DFT results

## BiSb5O8S (P1)
PBEsol results
bulk modulus: 27 GPa

## MoIr7 (Fm-3m)
BEEF-vdW results
bulk modulus: 323 GPa

## Na5LiCl3Br3 (P1)
PET-OMAD-S (machine-learned potential) results
bulk modulus: 17 GPa

## B3P2Sb (P3m1)
r2SCAN results
bulk modulus: 140 GPa

## V4AlMo3 (Fmmm)
SevenNet-0 (machine-learned potential) results
bulk modulus: 194 GPa

## Na2MnSnTe4 (P-4)
r2SCAN results
remark: doubtful: it relaxed to a cell whose proportions differ from the given one's by over 8%
bulk modulus: 19 GPa

## In4GaAsBi4 (R3m)
PBEsol results
bulk modulus: 39 GPa

## cubic antiperovskite Ba3SnN
PBEsol results
bulk modulus: 37 GPa

## Bi2TaNbO8 (P2)
PBEsol results
bulk modulus: 130 GPa

## Zn7Se4S2Te (Cm)
PBEsol results
bulk modulus: 66 GPa

## CsMgAgTe2 (Cmme)
PBEsol results
bulk modulus: 17 GPa

## MgCd2ZnS4 (R3m)
HSE03 results
bulk modulus: 61 GPa

## Hf3NiN (Cmcm)
PET-OMat-S (machine-learned potential) results
bulk modulus: 165 GPa

## Mg4Al (I4/m)
PBEsol results
bulk modulus: 44 GPa

## BaAgGe3 (I4mm)
PBEsol results
bulk modulus: 65 GPa

## MgZn2SeTeS (Cm)
HSE06 results
bulk modulus: 55 GPa

## ordered Hf1.5Ti0.5Pd (P4mm)
HSE06 results
bulk modulus: 137 GPa

## K2PdH6 (Fm-3m)
LDA results
bulk modulus: 20 GPa

## MgLa4Cu (P4/mmm)
PBEsol results
bulk modulus: 30 GPa

## BaAlGaSe4 (Ama2)
PET-OMat-S (machine-learned potential) results
bulk modulus: 26 GPa

## Li2LaAlO4 (I-42m)
PBEsol results
bulk modulus: 122 GPa

## ScHfAu4 (P4/mmm)
PET-MAD-S 1.6 (machine-learned potential) results
bulk modulus: 131 GPa

## SrMgSi4 (P6/mmm)
HSE06 results
bulk modulus: 56 GPa

## TaVWSi6 (Fmm2)
PET-MAD-S 1.6 (machine-learned potential) results
bulk modulus: 176 GPa